antifluorite K2Te (-2% biaxial strain parallel to (001)) was studied in GGA-PBEsol, where its mean electron effective mass equals 0.29 electron masses.